{"compound": "atomic H adsorbed on bare Cu(111)", "system": "coverage 1.14 per nm²", "method": "r2SCAN+rVV10", "shortest H-Cu bond length between adsorbate and surface [Å]": 1.72}